At the vdW-DF2 level, Ti2FeIr2PdZnGa (I212121) shows an electronic density of states near the Fermi level (within about 0.4 eV) of 0.369 states/eV per atom, a near-E<sub>F</sub> spin polarization of 11.56 % and a maximum site-projected spin moment of 0.414 μB.
According to GGA-PBEsol, La<sub>2</sub>TaNbO<sub>8</sub> (P-1, No. 2) has an electron band mass of 2.42 m_0.
According to LDA, MnMoAs<sub>2</sub> (Pmn2<sub>1</sub>, No. 31) (↑↑↓↓ spin order) has a magnetization M of 0.00 μ_B/atom.
At the HSE level, CaTiH6 (R-3m) shows a calculated smallest direct gap of 1.089 eV.
At the GGA-PBEsol level, RuBi<sub>6</sub>O<sub>12</sub> (R-3, No. 148) shows an average volume per atom of 14.6 A^3/atom.
According to GGA-PBEsol, Sc5AgS8 (F-43m) (+1% biaxial strain in the (111) plane, other dimensions held) has a calculated smallest direct gap of 1.304 eV.
According to r²SCAN, Pt<sub>4</sub>NiCd (P4/mmm, No. 123) (remark: doubtful) has a near-E<sub>F</sub> spin polarization of -29.07 %.
According to optB88-vdW+U+SOC, BaCu<sub>2</sub>Al (R-3m, No. 166) has an electronic density of states near the Fermi level (within about 0.2 eV) of 0.556 states/eV per atom.
At the rVV10 level, SnMo<sub>3</sub>SSe<sub>7</sub> (P3m1, No. 156) shows an electronic density of states near the Fermi level (within about 0.4 eV) of 0.227 states/eV per atom.
According to r²SCAN, BaPbCo<sub>2</sub>O<sub>6</sub> (P-6m2, No. 187) (NM calculation) has an average volume per atom of 12.6 A^3/atom.
According to HSE, α-nickel molybdate ((001) plane strained biaxially by +1.6%) has an average volume per atom of 12.5 A^3/atom.
At the mTASK level, Fe<sub>2</sub>Pd<sub>9</sub>Cu (P4/mmm, No. 123) shows an electronic density of states near the Fermi level (within about 0.4 eV) of 0.652 states/eV per atom, a near-E<sub>F</sub> spin polarization of -36.83 % and a maximum site-projected spin moment of 3.717 μB.